Computed values

Compound; System; Method; Remark; Result
O-site H (H_O) in a low-density amorphous InGaZnO4 model (4.75 g/cm³); averaged over sites; HSE06 + transition-state theory with r2SCAN prefactors; "a learned potential made the glass; not checked against measurements"; "order of magnitude (log10) of the per-second rate of the lowest-barrier H hop among the metals at 100 °C, charge state +1 -6.8; order of magnitude (log10) of the per-second rate of the lowest-barrier H hop among the metals at 250 °C, charge state +1 -0.9"
H interstitial in an amorphous In-W mixed oxide (In:W = 14:1 by moles of metal); averaged over sites; HSE06 (relaxed in HSE06) + transition-state theory with r2SCAN prefactors; "a learned potential made the glass; not checked against measurements"; "log10 proton hopping rate [s⁻¹], lowest-E_a jump to a neighboring O, charge +1, 100 °C 5.8; log10 proton hopping rate [s⁻¹], lowest-E_a jump to a neighboring O, charge +1, 250 °C 7.8; log10 proton hopping rate [s⁻¹], lowest-E_a jump to a neighboring O, charge +1, 400 °C 9.0"
interstitial N2 in a-InGaZnO with In:Ga:Zn = 1:2:1; averaged over void-adjacent sites; HISS + transition-state theory with r2SCAN prefactors; "a learned potential made the glass; not checked against measurements; a lower hop is often missed; one hop doesn't show how mobile it is"; "log10 k for the minimum-barrier hop of N2 to a new site (k in s⁻¹), q = 0, at 100 °C -17.4; log10 k for the minimum-barrier hop of N2 to a new site (k in s⁻¹), q = 0, at 250 °C -8.8; log10 k for the minimum-barrier hop of N2 to a new site (k in s⁻¹), q = 0, at 400 °C -4.1"